Computed values

Compound & Case & Method & Remark & E(separated products) − E(separated reactants) [eV] \\
\hline
bare Ru(0001) & reaction [C6H5N]H* + HfCpCl3 → [C6H5N]Hf(C5H5)Cl2* + HCl (HfCpCl3 = trichloro(cyclopentadienyl)hafnium) at a full inhibitor layer of aniline (bound by aniline → C6H6N* + ½ H2; 1.9 per nm²), 1.57 nm² cell & rev-vdW-DF2//r²SCAN+rVV10 & not checked against measurements; other bonds change too & -0.77 \\